Compound  Space group  Functional  Formation enthalpy [eV/atom]
MoZrN2  P-6m2, hexagonal  PET-MAD-S 1.6 (machine-learned potential)  -1.1